First-principles data

Formula & Space group & Case & Functional & Result \\
\hline
1T-PdSe2 & - & +2.4% uniaxial strain along [0001], other dimensions held & LDA & near-Fermi-level density of states (DOS, window half-width ≈ 0.2 eV) 0.404 states/eV per atom; average Fermi velocity 5.718 10⁵ m/s; strain energy Es 2.948 meV/atom; σ (uniaxial, tension positive) 2.012 GPa \\
La6UO12 & R-3 & +1% biaxial strain in the (0001) plane & r2SCAN & static k value 18.5 \\